Computed values

[DFT-r2SCAN] SrI2 (Pbca): net magnetization = 0.00 μB per atom
[DFT-r2SCAN] Ta2O5 (I41/amd), non-spin-polarized: E_f = -3.09 eV/atom [expt.: Ta2O5 (phase not stated): formation enthalpy = -489 kcal/mol (298 K)]
[r²SCAN+rVV10] WFeBi2 (C2/m): E_f = 0.09 eV/atom
[r²SCAN+rVV10] Sb2B4O8(C2O4) (P21/c): volume = 13.3 Å3/atom
[r²SCAN+rVV10] MoCoPd3P5 (P21): crystal density = 7.01 g/cc, decomposition energy ΔEd (compound minus competing phases) = 88 meV per atom, atomization energy per atom = 4.68 eV/atom, DOS at EF = 0.29 per eV per atom
[DFT-PBEsol] ScTi3Mo2Al2 (P-4m2): bulk modulus = 145 GPa
[PBEsol+DMFT at 600 K, paramagnetic] CuSiO3 (P21/m): largest unscreened (instantaneous) local moment along one axis within DMFT = 0.94 μB, largest PM-state long-lived site magnetic moment along one axis calculated with DMFT = 0.86 μB
[PBEsol+DMFT at 600 K with U = 1 eV, J = 0.1 eV and a fixed double counting, paramagnetic] Mg3Ni3Rh8Ga2 (Pm-3m), u: 1.0, j: 0.1, double counting: fixed, kelvin: 600: energy gap from paramagnetic DMFT = 0.0 eV, DMFT mass enhancement = 1.10, linear specific-heat coefficient γ (DMFT, per f.u.) = 54.9 mJ/(mol K²), largest PM-state long-lived site magnetic moment along one axis calculated with DMFT = 0.20 μB, largest unscreened (instantaneous) local moment along one axis within DMFT = 1.11 μB